Calculated properties

When KCaIrH<sub>6</sub> (space group F-43m, no. 216) is calculated with r2SCAN meta-GGA, the static ε<sub>r</sub> is 9.

We ran DFT (PBEsol) on BSb (space group P63mc) (remark: doubtful) and found that its static ε<sub>r</sub> is 12.

We ran r2SCAN meta-GGA on Ca<sub>2</sub>PAt (space group R-3m, no. 166) and found that its static ε<sub>r</sub> is 12.

When ordered Cd<sub>0.25</sub>Zn<sub>0.75</sub>S (space group Amm2, no. 38) (on the lattice of MgZn3S4) is calculated with DFT (PBEsol), the static ε<sub>r</sub> is 9.

When titanium dioxide-II (space group Pbcn, no. 60) (+2.4% uniaxial strain along [010]) is calculated with r2SCAN+D3(BJ)-ATM, the static ε<sub>r</sub> is 60. Measurements on unstrained TiO2 (rutile, P42/mnm) find a static permittivity of 100 (static).

When Cs2AsCl5 (space group I4mm) is calculated with r2SCAN meta-GGA, the static ε<sub>r</sub> is 7.

When Li<sub>2</sub>InGaSe<sub>4</sub> (space group I-4, no. 82) (at 6 GPa) is calculated with DFT (PBEsol), the static ε<sub>r</sub> is 9.

When Be<sub>3</sub>Zn<sub>2</sub>S<sub>3</sub>Se<sub>2</sub> (space group R3m, no. 160) is calculated with DFT (PBEsol), the static ε<sub>r</sub> is 9.